ZnCoTiSb₂ (Pm)
functional: r2SCAN+rVV10
average volume per atom: 20 A^3/atom